Computed values

L12 FePd3 was studied in r2SCAN meta-GGA, where its shear elastic modulus equals 72 GPa and its Young's modulus of elasticity equals 192 GPa. AlCdSSb (#160) was studied in r2SCAN meta-GGA, where its shear elastic modulus equals 25 GPa and its Young's modulus of elasticity equals 65 GPa. Within r2SCAN+rVV10, chalcopyrite As2GeMg is found to have a shear elastic modulus of 29 GPa and a Young's modulus of elasticity of 75 GPa. Within r2SCAN+U, barium dysprosium nickel oxide (BaDy2NiO5) (#71) is found to have a shear elastic modulus of 77 GPa and a Young's modulus of elasticity of 198 GPa. intermetallic Pd5Pt5Cu2 (#12) was studied in r2SCAN meta-GGA, where its shear elastic modulus equals 65 GPa and its Young's modulus of elasticity equals 177 GPa. Within r2SCAN+U, gold vanadium oxide (Au2V2O7) (#15) is found to have a shear elastic modulus of 13 GPa and a Young's modulus of elasticity of 34 GPa. In experiments on Al2O5Si (Pnma), the shear modulus is 92.86 GPa (sillimanite, single crystal, 298 K, Hill average from single-crystal elastic constants, Brillouin scattering) and the Young's modulus is 235.9 GPa (sillimanite). sillimanite (Al2O5Si) was studied in r2SCAN meta-GGA, where its shear elastic modulus equals 94 GPa and its Young's modulus of elasticity equals 239 GPa. Ho4HfIr5 (P4/mmm) was studied in r2SCAN meta-GGA, where its shear elastic modulus equals 51 GPa and its Young's modulus of elasticity equals 139 GPa.